DFT results

Within LAK, CaWF<sub>6</sub> [#225] is found to have a density of states within about 0.2 eV of the Fermi level of 1.869 states/eV per atom.
InTe<sub>2</sub> [#164] ((10-10) plane strained biaxially by +0.5%) was studied in r²SCAN+SOC, where its density of states within about 0.2 eV of the Fermi level equals 0.555 states/eV per atom and its mean Fermi velocity equals 6.837 10⁵ m/s.